## SiH₂I on Co/Si-terminated CoSi(100) + 1.3 iPr-amd/nm² precoverage, 1.56 nm² cell, iPr-amd: N,N'-diisopropylacetamidinate
rev-vdW-DF2 results
remark: this method missed its lab check on clean surfaces; the clean surface's cell may differ in width
change in adsorption energy relative to the clean surface (positive = weaker binding): -0.10 eV

## amorphous In-Zn oxide (In:Zn = 1:5), Zn atom (bonded to 4 O; 2.43 Å from the defect) at interstitial H (charge +1; as a hydroxyl; nearest metals Zn at 2.3 Å, Zn at 2.4 Å, In at 2.5 Å, In at 2.7 Å and Zn at 2.9 Å)
r2SCAN results
remark: such values missed their lab check; a learned potential made the glass
C_Q(⁶⁷Zn): -17.3 MHz
quadrupolar asymmetry parameter η_Q: 0.51

## H interstitial defect in a-In-Ga-Sn-Zn-O (In:Ga:Sn:Zn = 2:1:1:2 at.), H sitting 1.75 Å from the In it is bonded to, first O neighbour of H at 2.54 Å, defect in the -1 charge state
r2SCAN results
remark: a learned potential made the glass; this method's wavenumbers just missed their lab check
maximum harmonic vibrational wavenumber of H: 1672 cm-1

## amorphous In-Ga-Zn oxide (In:Ga:Zn = 1:3:6), O atom (bonded to 2 In and 2 Zn; 3.23 Å from the defect) at an O vacancy holding two H (charge +2; as one H on metal and a hydroxyl; the missing O was bonded to 3 In and 1 Zn; nearest metals In at 2.2 Å, In at 2.4 Å, Zn at 2.5 Å, In at 3.1 Å and In at 3.2 Å)
HSE06 on r2SCAN geometries results
remark: such values missed their lab check; a learned potential made the glass
¹⁷O NMR quadrupolar coupling parameter C_Q: -2.50 MHz